DFT results

Crystal & Space group & System & Method & Remark & Energy of the lowest plasmon for the best-conducting or the mean polarisation [eV] \\
\hline
Ca$_3$RhC$_4$ & Immm & - & r2SCAN, for the best-conducting or the mean polarisation & - & 1.24 \\
TiNbAlC & P$\bar{3}$m1 & - & r2SCAN, for the best-conducting or the mean polarisation & above a zero of ε1 at 0.88 eV that is too damped to count & 17.90 \\
MgZr3Co8 & R3m & - & r2SCAN, for the best-conducting or the mean polarisation & above a zero of ε1 at 0.58 eV that is too damped to count & 15.99 \\
NaCd$_2$ & P6/mmm & - & r2SCAN+rVV10, for the best-conducting or the mean polarisation & - & 7.95 \\
A15 Nb$_3$Bi & - & - & r2SCAN, for the best-conducting or the mean polarisation & above a zero of ε1 at 0.12 eV that is too damped to count & 19.89 \\
Nb$_2$CP MAX phase & - & - & r2SCAN, for the best-conducting or the mean polarisation & above a zero of ε1 at 1.72 eV that is too damped to count & 22.08 \\
body-centered cubic Ta & - & - & r2SCAN, for the best-conducting or the mean polarisation & above a zero of ε1 at 2.15 eV that is too damped to count & 21.90 \\
TaSe$_5$ & Cmcm & - & r2SCAN, for the best-conducting or the mean polarisation & above a zero of ε1 at 2.04 eV that is too damped to count & 19.94 \\
MgAl7 & Fm-3m & - & r2SCAN, for the best-conducting or the mean polarisation & - & 15.51 \\
Pt$_4$Si & P4/nmm & - & r2SCAN, for the best-conducting or the mean polarisation & above a zero of ε1 at 7.05 eV that is too damped to count & 19.23 \\
Mn$_4$Fe$_2$Ga$_3$ & P$\bar{3}$m1 & - & r2SCAN, for the best-conducting or the mean polarisation & above a zero of ε1 at 1.91 eV that is too damped to count & 15.70 \\
Hf5NbC6 & C2/m & - & r2SCAN, for the best-conducting or the mean polarisation & above a zero of ε1 at 1.13 eV that is too damped to count & 16.85 \\
Fe$_5$Ni$_4$ & I4/mmm & - & r2SCAN, for the best-conducting or the mean polarisation & - & 12.00 \\
Ba$_2$InPb & Amm2 & - & r2SCAN+rVV10, for the best-conducting or the mean polarisation & above a zero of ε1 at 0.67 eV that is too damped to count & 9.60 \\
La$_3$Sn$_7$ & Cmmm & - & r2SCAN, for the best-conducting or the mean polarisation & - & 13.27 \\
MgPd$_8$ & I4/mmm & - & r2SCAN, for the best-conducting or the mean polarisation & - & 7.45 \\
HfTi$_4$Bi$_4$ & I4/m & wavelength: 555, thickness: 200 & PBEsol, for the best-conducting or the mean polarisation & above a zero of ε1 at 1.47 eV that is too damped to count & 16.41 \\
1T-RhTe2 & P-3m1 & - & r2SCAN, for the best-conducting or the mean polarisation & above a zero of ε1 at 5.43 eV that is too damped to count & 18.95 \\
Ti$_2$CdC MAX phase & - & wavelength: 555, thickness: 200 & PBEsol, for the best-conducting or the mean polarisation & above a zero of ε1 at 1.39 eV that is too damped to count & 12.16 \\
La$_3$Pd$_4$Zn$_7$ & Immm & - & r2SCAN, for the best-conducting or the mean polarisation & - & 12.07 \\
Ti2CuSb3 & P-4m2 & - & r2SCAN+rVV10, for the best-conducting or the mean polarisation & above a zero of ε1 at 1.15 eV that is too damped to count & 17.28 \\
SrCuGe$_3$ & I4mm & - & r2SCAN, for the best-conducting or the mean polarisation & - & 14.17 \\
Ti2Sn & P63/mmc & - & r2SCAN+rVV10, for the best-conducting or the mean polarisation & above a zero of ε1 at 1.47 eV that is too damped to count & 16.61 \\
RhAuBi$_4$ & P4/mmm & - & r2SCAN+rVV10, for the best-conducting or the mean polarisation & - & 13.87 \\